Simulation summary

[HSE06] NbRu5Si4 (P4/mmm): calculated energy gap = 0.0 eV
[r²SCAN] PbZnPt3Sb (P21/m, #11): DOS within ~0.4 eV of EF = 0.351 states/eV per atom, energy per atom referenced to the Amm2 atomic arrangement = -10.82 meV atom⁻¹